DFT results

Crystal & Symmetry & System & Theory & Average distance from Rh to its 12 nearest neighbors [angstrom] & Average distance from Ni to its 12 nearest neighbors [angstrom] \\
\hline
Ta2NiRh & P2/m & 2 + 2 superlattice & r²SCAN & 2.781 & 2.743 \\